DFT results

NiSi (Pnma), randomly placed Ni vacancies, 6.2 per 100 lattice sites, or 12% of the Ni sites by PBEsol (remark: a cell changed shape, which a film might not allow) -> RMS atomic displacement from lattice sites 0.14 angstrom, largest principal strain against the perfect crystal at equal volume (in any cell, uncertain by up to 2 points) 5.1 %
PtSi (platinum monosilicide) (Pnma), oxygen atoms inserted at random interstitial positions, 3.0 per 100 lattice sites by PBEsol (remark: the perfect host distorts too; part may come from the host's own distortion; many defects may have changed form on relaxing) -> RMS atomic displacement from lattice sites 0.21 angstrom, largest principal strain against the perfect crystal at equal volume (in any cell, uncertain by up to 2 points) 1.3 %, average number of silicon atoms coordinating an interstitial 2, average number of platinum atoms coordinating an interstitial 0.3